Computed values

Crystal  Space group  Method  Calculated lowest direct bandgap [eV]
MgC2  P42/mnm  HSE06  3.94